DFT results

[PET-MAD-S 1.6+D3(BJ) (machine-learned potential)] Al5P2As2Sb [Cm], Te atom occupying a P lattice site (site 1 of 2), 1 in 10: ΔE_sub = 0.44 eV